the reaction IrF2* → IrF* + F* on Ir(211) / harmonic transition-state theory on optB88-vdW//rev-vdW-DF2 (remark: the same calculation in rev-vdW-DF2 missed its lab check on barriers; no saddle was found on the path) / lg(k<sub>fwd</sub>/s⁻¹) at 200 °C 12.9 / lg(k<sub>fwd</sub>/s⁻¹) at 300 °C 13.1 / lg(k<sub>fwd</sub>/s⁻¹) at 400 °C 13.1 / log10 of the reverse rate constant in s⁻¹ at 300 °C, per site at unit coverages 5.8
unimolecular gas-phase decomposition of MoCl(NH<sub>2</sub>) to MoCl + NH<sub>2</sub> / ωB97M-V//ωB97X-D3(BJ) (remark: not checked against measurements) / bond strength (BDE, 0 K) 3.36 eV
zinc-blende GaAs (space group F-43m), Er on Ga's site / DD-RSH-CAM / shortest Er–As bond length, q = 0 2.67 Å / Er displacement from the ideal lattice site, charge state 0 0.22 Å
Al<sub>3</sub>Sc(111) / TaN(0001) (WC type, N-terminated) coincidence interface containing interstitial O, Γ = 1/0.87 atoms/nm², 1:4 interface supercell, twisted by 0°, TaN lattice strained -1.6% and -1.6% / PBEsol (remark: the same calculation in r2SCAN missed its lab check; an idealized interface, with no sites tried inside the TaN; the fracture surfaces are metastable; the conductor would break within itself first) / free-surface minus interface segregation energy per solute atom (Rice-Wang, negative = embrittling), with the solute on the Al<sub>3</sub>Sc fracture surface -0.60 eV
amorphous In-Ga-Zn oxide (In:Ga:Zn = 1:1:2), Zn atom (bonded to 4 O; 3.99 Å from the defect) at interstitial H (charge -1; as a hydroxyl; nearest metals Zn at 2.6 Å, Zn at 2.6 Å, Ga at 2.6 Å, Ga at 2.6 Å and In at 2.9 Å) / r2SCAN (remark: such values missed their lab check; a learned potential made the glass; metals trap two of the electrons, and in HSE06 such forms are almost never as stable as charge +1; includes a lasting rearrangement of the glass) / C_Q(⁶⁷Zn) 27.1 MHz / EFG asymmetry parameter η 0.07
Si-terminated IrSi(011) slab with Zn substituted at one Si site 2.7 Å below the surface, axes chosen so that b < a < c / rev-vdW-DF2 (remark: this method missed its lab check on pure metals) / E<sub>sub</sub> (Zn replacing Si, solid Zn and Si as references) 1.64 eV / impurity segregation energy, E(this site) − E(same site type 4.5 Å deep) -0.02 eV
bare NiSi (010) substrate (Pnma axes, b < a, c), surface Ni atom (bonded to 4 Si, and to Cl of the adsorbate; 0.2 Å above the adsorbate-free surface's top heavy atom; one of 2 alike) beside intact adsorbed SiH2Cl2, at a coverage of 0.89/nm² / PBEsol ΔSCF on r2SCAN+rVV10 geometries (remark: its lab check passed, but had no case like this; the thin slab distorts; the surface is metastable, as it has a lower form; its calibration, in a metal, may not carry over; at best metastable, as a reacted form is lower) / binding energy E<sub>b</sub> of the nickel 2p3/2 level with respect to the Fermi energy after calibration to one experimental line 852.83 eV
bare (110) face of molybdenum, trimethylindium adsorbed on a full inhibitor layer of (dimethylamino)trimethylsilane (bound by SiMe3(NMe2) → SiC5H14N* + ½ H2; 2.0 per nm²), less one molecule per cell,, 1.54 nm² periodic slab model / r2SCAN+rVV10 (remark: not checked against measurements) / adsorption energy for molecular (undissociated) adsorption, negative if favorable -0.73 eV
intermediate in the gas-phase ligand-exchange reaction AlCl3 + Al(C2H5)3 → Al(C2H5)Cl2 + Al(C2H5)2Cl, spin multiplicity 1, containing both the breaking and the forming bonds / ωB97X-D3(BJ) / Al–Cl separation for the bond created by the reaction 2.29 Å / Mayer bond index of the Al-Cl bond that the reaction creates 0.61
reaction HI* → H* + I* on Al-terminated θ-CuAl2(001) precovered with 13.7 O per nm², periodic surface cell of 1.46 square nanometres / harmonic transition-state theory on RPBE//rev-vdW-DF2 (remark: the layer has a lower arrangement that the search missed; the barrier may be far too high, as the path may not begin at the reactant's lowest pose; the saddle has no imaginary mode on a rigid slab; the surface itself rearranges; counts from the reactant's rearranged layer; the top may be too high, as its layer is in a higher form than the reactant's; may include a further rebuilding of the surface; the saddle is mainly another motion than the bond's breaking) / log10 of the reactive sticking coefficient at 300 °C, neglecting site blocking by the layer -20.4
wurtzite GaN with As replacing N at the 180° domain wall on (10-10), zigzag IDB* wall, defect charge q = 0, A<sub>wall</sub> = 99 Å² per defect / r2SCAN on r2SCAN+rVV10 geometries (remark: not checked against measurements) / E<sub>bind</sub> (defect–wall, positive when attractive) 0.024 eV / magnitude of the energy change of the defect from one domain to the other 0.000 eV
dicobalt hexacarbonyl tert-butylacetylene adsorbed on bare Si(100), with buckled dimers (p(2×2)), coverage 0.42 per nm², intact / rev-vdW-DF2//r2SCAN+rVV10 (remark: the same calculation in r2SCAN+rVV10 missed its lab check; partly dissociated, with a bond stretched by over 18%) / adsorption energy (negative if bound) -2.08 eV
amorphous InGaZnO4 with 6.9 OH per nm², reaction Mo(CO)6 → Mo(CO)5* + CO, 1.16 nm² cell / r2SCAN+rVV10 (remark: not checked against measurements; one patch of a glass that a learned potential made; the slab has a lower form) / reaction energy from the separated reactants to the adsorbed products -0.19 eV / ΔE<sub>r</sub> for non-interacting reactants going to non-interacting products 0.01 eV / by-product desorption energy 0.20 eV
amorphous SiO<sub>2</sub> with 4.1 OH per 100 Å² of surface, reaction O-H* + Ru(EtCp)2 → O-Ru(EtCp)* + EtCpH (Ru(EtCp)2 = bis(ethylcyclopentadienyl)ruthenium) at a full inhibitor layer of butyltrihydroxysilane (bound by Si(nBu)(OH)3 + H* → SiC4H11O2* + H2O; 2.8 per nm²), at a gas pressure of 10 Pa, in a 1.45 nm² simulation cell / transition-state theory on HSE06-D3(BJ)//r2SCAN+rVV10 (remark: not checked against measurements; from a constrained structure, not a true saddle; one patch of a glass that a learned potential made; the slab has a lower form; with estimated vibrations) / log10 of the rate constant from the adsorbed state in s⁻¹ at 250 °C -21.4
S substituting for Ni at the Σ3 (111)[1-10] symmetric tilt grain boundary in NiAl with the CsCl structure, site of lowest segregation energy, one solute atom per 0.57 nm² / r2SCAN / d<sub>min</sub>(S-Ni) at the S solute 2.10 Å / d<sub>min</sub>(S-Al) at the S solute 2.45 Å / net Bader charge of the S solute -1.63 e / Voronoi volume of the S solute 13.7 Å³
Co at the (10-12)[1-210] symmetric tilt grain boundary in hcp Ru, on Ru sites, solute coverage 5.84 atoms/nm² / r2SCAN + Landauer transport (remark: this method missed its lab check on pure metals' clean boundaries; what a magnetic solute adds depends strongly on the functional; the functionals differ on the solute's moment; may not be converged) / increase in resistance-area product over the clean boundary -0.058 fΩ m² / resistance-area product 0.486 fΩ m² / mean reflection coefficient for electrons 45.8 % / Landauer conductance per unit area 0.9437 ×10¹⁵ S/m²
substrate-free ZrO<sub>2</sub> film with a thickness of 8 cation layers, cut parallel to the (011) plane of the polar Pca21 crystal, polarization axis c, -1.5% applied biaxial strain, adsorbate-free, faces identified by their as-cleaved polarity / r2SCAN+rVV10 (remark: not checked against measurements; the film left that phase as it relaxed, and what it became depends on the search) / mean cation Bader charge Q<sub>B</sub> in cation layer 1 from the positively polarised surface 2.62 e / mean cation Bader charge Q<sub>B</sub> in cation layer 2 from the positively polarised surface 2.65 e / mean cation Bader charge Q<sub>B</sub> in cation layer 3 from the positively polarised surface 2.66 e / mean cation Bader charge Q<sub>B</sub> in cation layer 4 from the positively polarised surface 2.67 e / mean cation Bader charge Q<sub>B</sub> in cation layer 5 from the positively polarised surface 2.67 e / mean cation Bader charge Q<sub>B</sub> in cation layer 6 from the positively polarised surface 2.66 e
amorphous In-Zn oxide (In:Zn = 1:5), Zn atom (bonded to 4 O; 3.91 Å from the defect) at an O vacancy holding one H (charge -1; as H on metal; the missing O was bonded to 3 In; nearest metals In at 2.1 Å, In at 2.1 Å, In at 2.3 Å, In at 3.5 Å and Zn at 3.5 Å) / r2SCAN (remark: not checked against measurements; a learned potential made the glass; it may ionize in a larger cell; metals trap two of the electrons, and in HSE06 such forms are almost never as stable as charge +1; without the cell's charged background, about 0.2 eV higher per unit of positive charge; with the core hole its sign may differ) / Zn 1s binding energy shift in the initial-state approximation, relative to the Zn mean in the pristine film -0.34 eV / initial-state ΔBE(Zn 1s) vs. the same atom without the defect -0.03 eV
the Σ3 (33-1)/(1 1 13)[1-10] asymmetric tilt grain boundary in fcc Rh / PBEsol (remark: the same calculation in r2SCAN missed its lab check) / E<sub>GB</sub> 1.207 J/m²
H-covered 4H-SiC(000-1) with bilayer steps, apart from the reacting sites, reaction CH3* → CH2* + H* (decomposition of an adsorbed fragment; the group's H moves to a surface Si atom that is two bonds from its site) at two neighbouring atoms of a step's edge (Si-CH3 and bare Si), 2.62 nm² simulation cell / ωB97M-V//r2SCAN+rVV10 (remark: r2SCAN+rVV10 missed its lab check on barriers) / forward activation energy 1.52 eV / activation energy of the reverse reaction 1.11 eV
an isolated pair of neutral Ar and In atoms, lowest electronic state found / scalar-relativistic r2SCAN / relative energy E<sub>rel</sub> of the second-lowest vs. the lowest electronic configuration found at 0.35 Å 0.42 eV / relative energy E<sub>rel</sub> of the second-lowest vs. the lowest electronic configuration found at 0.45 Å 0.29 eV / relative energy E<sub>rel</sub> of the second-lowest vs. the lowest electronic configuration found at 0.5 Å 0.78 eV / relative energy E<sub>rel</sub> of the second-lowest vs. the lowest electronic configuration found at 0.6 Å 0.48 eV / relative energy E<sub>rel</sub> of the second-lowest vs. the lowest electronic configuration found at 2.8 Å 0.78 eV / relative energy E<sub>rel</sub> of the second-lowest vs. the lowest electronic configuration found at 3 Å 0.55 eV
gaseous ZrCl2Br⁻, singlet, anion of: bromodichlorozirconium / B2GP-PLYP-D3(BJ)//ωB97X-D3(BJ) (remark: a ground state's spin is unsure) / triplet energy relative to the singlet (without ZPE) 0.01 eV
gas-phase reaction WHBr3 → WBr2 + HBr / transition-state theory on PBE0-D3(BJ) (remark: not checked against measurements; the products need a change of spin) / log10 of the high-pressure-limit rate constant in s⁻¹ at 200 °C -20.1 / log10 of the high-pressure-limit rate constant in s⁻¹ at 300 °C -14.0 / log10 of the high-pressure-limit rate constant in s⁻¹ at 400 °C -9.8
polar orthorhombic (Pca21) Hf0.5Zr0.5O2 with Gd on 12.5% of the cation sites and Ta on 12.5% of the cation sites, stress-free, one quasi-random Hf12Zr12Gd4Ta4O64 cell, single domain, axis 1 the long one and 3 along the polarization as counted from fluorite / r2SCAN (remark: not checked against measurements) / elastic constant C<sub>44</sub> 84 GPa / elastic constant C<sub>55</sub> 73 GPa / elastic constant C<sub>66</sub> 115 GPa
β-Si<sub>3</sub>N<sub>4</sub>, H-C pair (H<sub>i</sub>–C<sub>N</sub>), charge -1, spin 1/2, on the N site with 3 Si at a mean 1.74 Å, about Cs symmetry, nucleus: N with 3 Si at 1.71 to 1.74 Å, 1.74 Å from the atom with the most spin, mean of 2 alike, the lower in isotropic coupling's size of 2 such / r2SCAN on HSE06 geometries (remark: this charge is never the stable one; in a test radical the isotropic part was over 25% off the all-electron value) / a<sub>iso</sub>(¹⁴N) 14.9 MHz / ¹⁴N dipolar HFCC A<sub>dip</sub> (A∥ = A<sub>iso</sub> + 2A_dip) 1.19 MHz
MoF<sub>5</sub> + SiH<sub>2</sub> → Mo(SiH<sub>2</sub>F)F<sub>4</sub> (insertion, gas phase) / ωB97X-D3(BJ) / Hirshfeld charge at the Mo center of the product 0.84 e / Hirshfeld charge at the Si center of the product 0.33 e
aqueous conversion of [Zn(C3H4N2)(OH)(H2O)3]⁺ (trigonal bipyramidal, singlet, ligand bound by 1 ring N, protonated at ring N) to [Zn(C3H3N2)(H2O)5]⁺ (octahedral, singlet, ligand bound by 1 ring N), balanced by liquid water; ligand, in any protonation state: pyrazole / LC-ωPBE-D3(BJ)/SMD//B3LYP-D4 with no outer waters (remark: not checked against measurements) / Gibbs energy change under standard-state conditions at 25 °C 17.5 kJ mol⁻¹
ordered Ge<sub>0.25</sub>Si<sub>0.75</sub> (space group P-4m2, tetragonal), W interstitial defect (W<sub>i</sub>), ordered alloy, chemical potentials referenced to the elemental phases / r2SCAN with HSE06 band edges (remark: a lower state may be missing; not checked against measurements) / energy of defect formation with the Fermi level at the gap centre 3.53 eV / q minimizing the formation energy E<sub>f</sub>(q) at E<sub>F</sub> = E<sub>g</sub>/2 above the VBM 0.00 e
InP (110) surface, bare before adsorption, with 4.1 × 10¹⁴ F atoms/cm² adsorbed, removal of one surface atom as InF3(g), in-plane supercell area: 1.47 nm2 / HSE06//r2SCAN+rVV10 (remark: not checked against measurements; a rebuilt layer, which a real surface needn't reach; an upper bound) / energy cost of removal at the easiest site found, with any ligands abstracted from the surface 4.33 eV
an adatom of Ge on free-standing monolayer 2H-WS2 / dielectric-dependent range-separated hybrid r2SCAN / stable defect charge q (E<sub>F</sub> = midgap) 0.00 e / most positive stable charge state 2 e / stable charge state, min. 0.00 e
P21/c-phase HfO<sub>2</sub> with an uncompensated oxygen-vacancy concentration of 3.12% of oxygen sites, constrained to polar-phase (001) (ε<sub>biaxial</sub> = +2%), own most stable orientation, Hf<sub>32</sub>O<sub>62</sub> per cell / PBEsol (remark: not checked against measurements) / average clamped static dielectric constant 18.5 / clamped static ε<sub>⊥</sub> with the long axis and the twofold axis in-plane 21.3 / mean optical dielectric constant 5.47 / lowest principal low-frequency permittivity at constant strain, electronic plus ionic 15.5 / middle eigenvalue of the static dielectric tensor at fixed strain 18.8 / greatest principal value of the static relative permittivity tensor at zero strain change 21.4
bare, unpassivated (0001) surface of the α polymorph of Al<sub>2</sub>O<sub>3</sub>, C atom (bonded to 3 H and C; one of 4 alike) of intact adsorbed Hf(NEtMe)4, at a coverage of 0.73/nm² / PBEsol ΔSCF on r2SCAN+rVV10 geometries (remark: not checked against measurements) / C 1s XPS chemical shift with respect to C bonded to 3 H and one C in gaseous tetrakis(ethylmethylamido)hafnium -0.52 eV